{"compound": "A15 SnNb3", "space_group": "Pm-3n", "method": "GGA-PBEsol", "density of states within about 0.2 eV of the Fermi level [states/eV per atom]": 1.490}